We ran AM05+U on La2BiSb2 (Immm) and found that its electronic density of states near the Fermi level (within about 0.2 eV) is 0.581 states/eV per atom.
We ran rSCAN on HfTiMoNi (P4mm) and found that its electronic density of states near the Fermi level (within about 0.2 eV) is 0.827 states/eV per atom and its avg. Fermi velocity vF is 3.523 10⁵ m/s.
We ran hybrid DFT (HSE06) on Ag8Ga (I4/mmm) and found that its electronic density of states near the Fermi level (within about 0.2 eV) is 0.244 states/eV per atom.
We ran HISS on C54-TiSi2 (biaxially strained by +2% in the (010) plane) and found that its electronic density of states near the Fermi level (within about 0.2 eV) is 0.279 states/eV per atom.
We ran DFT (r2SCAN) on BaLaCu2As2 (P-3m1) and found that its electronic density of states near the Fermi level (within about 0.2 eV) is 0.526 states/eV per atom, its unscreened plasma energy averaged over polarisation directions is 2.342 eV, its intraband plasma frequency ωp (E ∥ ab) is 2.827 eV, its direction-averaged ρλ is 27.53 10⁻¹⁶ Ω m² and its ρ0λ within the basal plane is 19.22 10⁻¹⁶ Ω m².
When PtRhB2 (I-4m2) (at 4.5 GPa) is calculated with hybrid DFT (HSE06), the electronic density of states near the Fermi level (within about 0.2 eV) is 0.335 states/eV per atom and the avg. Fermi velocity vF is 6.604 10⁵ m/s.
We ran LAK on LiIrBi2O6 (R3) (biaxially strained by -3.6% in the (11-20) plane) and found that its electronic density of states near the Fermi level (within about 0.2 eV) is 0.452 states/eV per atom.
When Ta2CoAl3 (R-3m) (-0.5% axial strain in the [11-20] direction) is calculated with TM, the electronic density of states near the Fermi level (within about 0.2 eV) is 0.776 states/eV per atom, the strain energy per atom is 0.344 meV/atom and the uniaxial stress (tension positive) is -1.504 GPa.
When MgZr6Sn (P-6m2) is calculated with MS-B86bl, the electronic density of states near the Fermi level (within about 0.2 eV) is 0.749 states/eV per atom.
When Rh5Sb3 (Cmmm) is calculated with DFT (PBEsol), the electronic density of states near the Fermi level (within about 0.2 eV) is 0.877 states/eV per atom, the Hill-averaged shear modulus GH is 32.82 GPa, the E_Hill is 92.93 GPa, the Poisson's ratio νH in the Hill approximation is 0.416, the longitudinal wave velocity of the polycrystalline aggregate is 4.480 km/s and the polycrystalline transverse sound velocity is 1.701 km/s.
We ran HISS+SOC on LaRuIn5 (P4/mmm) and found that its electronic density of states near the Fermi level (within about 0.2 eV) is 0.285 states/eV per atom.
When Zn3C (R-3m) is calculated with BEEF-vdW, the electronic density of states near the Fermi level (within about 0.2 eV) is 0.300 states/eV per atom and the avg. Fermi velocity vF is 8.248 10⁵ m/s.
When Sn4Pb (I4/m) is calculated with DFT (PBEsol) (remark: doubtful), the electronic density of states near the Fermi level (within about 0.2 eV) is 0.481 states/eV per atom.
We ran HSEsol on RuPtAl2 (P4/mmm) and found that its electronic density of states near the Fermi level (within about 0.2 eV) is 0.113 states/eV per atom.
We ran rVV10 on ZrHfNb2N4 (P3m1) and found that its electronic density of states near the Fermi level (within about 0.2 eV) is 0.307 states/eV per atom.
We ran hybrid DFT (HSE06) on MgLi5 (P-62m) and found that its electronic density of states near the Fermi level (within about 0.2 eV) is 0.395 states/eV per atom.